Calculated properties

## Th3C2As (P-3m1)
DFT (PBEsol) results
calculated density: 10.40 g/cm³
density of states at the Fermi level: 0.36 per eV per atom